HSE06 ΔSCF on r2SCAN geometries predicts that a Zn atom (neighbours O at 1.94, 1.97 and 1.97 Å; H at 1.69 Å; nearest metal Zn at 2.90 Å; 1.69 Å from the defect) at two interstitial H from a split H2 (charge 0; as one H on metal and a hydroxyl; the metals nearest to either H are Zn at 1.7 Å, Zn at 1.7 Å, Zn at 2.3 Å, Zn at 2.4 Å and Zn at 2.6 Å) in amorphous InZnO_x (In/Zn = 1/5) (remark: not checked against measurements; a learned potential made the glass) has a core-level Zn 2p binding-energy shift (relative to its element's mean in the defect-free film) of 0.12 eV.
r2SCAN ΔSCF on HSE06 geometries predicts that a Zn atom (bonded to 3 O at 1.95 to 2.10 Å and 2 F at 2.07 to 2.17 Å; bonded to the added F; 1.1 Å into the amorphous InGaZn4O7 from the interface) at an O vacancy with added 2 F (charge 0; 1.3 Å into the amorphous InGaZn4O7 from the interface) in a stack of amorphous HfO₂ film on amorphous InGaZn₄O₇ (remark: atoms' shifts narrowly missed their lab check; one small model of the interface) has a core-level Zn 2p binding-energy shift (relative to the same atom without the defect) of 0.41 eV.
r2SCAN ΔSCF gives Zn on Cu's site in Cu2O [Pn-3m] (charge -1, atom: Zn with 2 O at 1.98 Å and 1 Cu at 2.48 Å, part of the defect) (remark: such values missed their lab check, which had only other elements; less sure, as charge may have moved towards the hole) a core-level Zn 2p binding-energy shift (relative to Zn on Cu's site at charge +1) of -2.37 eV and a final-state (screening) part of the Zn 2p shift (relative to Zn on Cu's site at charge +1) of -0.24 eV.
r2SCAN ΔSCF gives a Zn atom (neighbours O at 1.97, 1.97 and 1.97 Å; H at 1.73 Å; nearest metal In at 3.00 Å; 1.73 Å from the defect) at an O vacancy with two H 4.3 Å away (charge 0; as two H on metals; the missing O was bonded to 4 In; the metals nearest to the vacant site are In at 2.2 Å, In at 2.7 Å, In at 2.7 Å, In at 2.9 Å and Zn at 3.0 Å) in amorphous InZnO_x (In/Zn = 1/2) (remark: not checked against measurements; a learned potential made the glass; includes a lasting rearrangement of the glass) a core-level Zn 2p binding-energy shift (relative to its element's mean in the defect-free film) of 0.18 eV.
LAK ΔSCF on r2SCAN geometries gives a Zn atom (neighbours O at 1.93, 1.97 and 2.06 Å; H at 1.70 Å; nearest metal Zn at 2.79 Å; 1.7 Å from the defect) at an O vacancy holding two H (charge +2; as one H on metal and a hydroxyl; the missing O was bonded to 2 In and 2 Zn; nearest metals Zn at 1.9 Å, In at 2.1 Å, Zn at 2.6 Å, In at 3.0 Å and In at 3.6 Å) in amorphous In-Zn oxide (In:Zn = 1:1) (remark: not checked against measurements; a learned potential made the glass; without the cell's charged background, about 0.2 eV higher per unit of positive charge) a core-level Zn 2p binding-energy shift (relative to its element's mean in the defect-free film) of 0.21 eV.
PBEsol ΔSCF on HSE06 geometries gives a Zn atom (bonded to 3 O at 1.91 to 1.97 Å and 1 F at 2.07 Å; bonded to the added F; 1.5 Å into the amorphous InGaZn4O7 from the interface) at an O vacancy with added F (charge +1; 0.3 Å into the amorphous Al2O3 from the interface) in a stack of amorphous Al2O3 on amorphous InGaZn4O7 (remark: atoms' shifts narrowly missed their lab check; one small model of the interface) a core-level Zn 2p binding-energy shift (relative to the same atom without the defect) of 0.45 eV, an initial-state part of the Zn 2p shift (relative to the same atom without the defect) of 0.39 eV and a final-state (screening) part of the Zn 2p shift (relative to the same atom without the defect) of 0.06 eV.
HSE06 ΔSCF on r2SCAN geometries gives a Zn atom (neighbours O at 1.94, 1.97, 2.01 and 2.17 Å; H at 1.85 Å; nearest metal Zn at 2.91 Å; 1.85 Å from the defect) at an O vacancy with one H 2.6 Å away (charge -1; as H on metal; the missing O was bonded to 1 In, 1 Ga and 2 Zn; the metals nearest to the vacant site are Ga at 1.6 Å, In at 1.7 Å, Zn at 2.2 Å, Zn at 2.3 Å and Zn at 3.6 Å) in amorphous In-Ga-Zn oxide (In:Ga:Zn = 2:1:1) (remark: not checked against measurements; a learned potential made the glass; metals trap two of the electrons, and in HSE06 such forms are almost never as stable as charge +1; without the cell's charged background, about 0.2 eV higher per unit of positive charge) a core-level Zn 2p binding-energy shift (relative to its element's mean in the defect-free film) of -0.28 eV.
r2SCAN ΔSCF gives a metal with a share of the trapped electrons at an O vacancy holding one H (charge -1; with two electrons trapped on metals) in In-Ga-Zn oxide (amorphous, 4:2:3 metal atomic ratio) (remark: not checked against measurements; a learned potential made the glass; without the cell's charged background, about 0.2 eV higher per unit of positive charge; most sites may ionize in a larger cell; most sites are probably less stable than at charge +1) a core-level Zn 2p binding-energy shift (relative to its element's mean in the defect-free film, mean over 5 sites where that is Zn) of -0.07 eV, a core-level Zn 2p binding-energy shift (relative to its element's mean in the defect-free film, lowest of 5 sites where that is Zn) of -0.31 eV and a core-level Zn 2p binding-energy shift (relative to its element's mean in the defect-free film, highest of 5 sites where that is Zn) of 0.18 eV.
HSE06 ΔSCF on r2SCAN geometries gives the nearest metal to an H on metal at interstitial H (charge -1) in In-Ga-Zn oxide (amorphous, 1:1:4 metal atomic ratio) (remark: not checked against measurements; a learned potential made the glass; without the cell's charged background, about 0.2 eV higher per unit of positive charge; some sites include a lasting rearrangement of the glass; most sites probably have a lower form) a core-level Zn 2p binding-energy shift (relative to its element's mean in the defect-free film, mean over 17 sites where that is Zn) of 0.11 eV, a core-level Zn 2p binding-energy shift (relative to its element's mean in the defect-free film, lowest of 17 sites where that is Zn) of -0.27 eV and a core-level Zn 2p binding-energy shift (relative to its element's mean in the defect-free film, highest of 17 sites where that is Zn) of 0.49 eV.
HSE06 ΔSCF on r2SCAN geometries gives a Zn atom (neighbours O at 1.93, 1.95 and 2.02 Å; H at 1.66 Å; nearest metal Zn at 2.92 Å; 1.66 Å from the defect) at an O vacancy holding one H (charge -1; as H on metal; the missing O was bonded to 1 Ga and 2 Zn; nearest metals Zn at 1.4 Å, Ga at 1.6 Å, Zn at 2.3 Å, Zn at 3.2 Å and Zn at 3.3 Å) in amorphous GaZnO_x (Ga/Zn = 1/2) (remark: not checked against measurements; a learned potential made the glass; metals trap two of the electrons, and in HSE06 such forms are almost never as stable as charge +1; without the cell's charged background, about 0.2 eV higher per unit of positive charge) a core-level Zn 2p binding-energy shift (relative to its element's mean in the defect-free film) of -0.16 eV.
LAK ΔSCF on r2SCAN geometries predicts that a Zn atom (neighbours O at 1.92, 1.95 and 2.08 Å; H at 1.62 Å; nearest metal In at 2.83 Å; 1.62 Å from the defect) at an O vacancy holding one H (charge -1; as H on metal; the missing O was bonded to 3 In and 1 Zn; nearest metals In at 1.8 Å, In at 2.2 Å, Zn at 2.2 Å, In at 2.3 Å and Zn at 3.7 Å) in In-Ga-Zn oxide (amorphous, 2:1:2 metal atomic ratio) (remark: not checked against measurements; a learned potential made the glass; it may ionize in a larger cell; metals trap two of the electrons, and in HSE06 such forms are almost never as stable as charge +1; without the cell's charged background, about 0.2 eV higher per unit of positive charge) has a core-level Zn 2p binding-energy shift (relative to its element's mean in the defect-free film) of 0.15 eV.
r2SCAN ΔSCF predicts that a Zn atom (with a share of the trapped electrons; neighbours O at 1.87 Å; nearest metal Zn at 2.45 Å; 3.75 Å from the defect) at an O vacancy holding one H (charge -1; as H on metal; the missing O was bonded to 2 Ga and 1 Zn; nearest metals Ga at 1.6 Å, Zn at 2.0 Å, Ga at 2.9 Å, Zn at 3.0 Å and Zn at 3.3 Å) in amorphous Ga-Zn oxide (Ga:Zn = 1:5) (remark: not checked against measurements; a learned potential made the glass; metals trap two of the electrons, and in HSE06 such forms are almost never as stable as charge +1; without the cell's charged background, about 0.2 eV higher per unit of positive charge) has a core-level Zn 2p binding-energy shift (relative to its element's mean in the defect-free film) of 0.27 eV.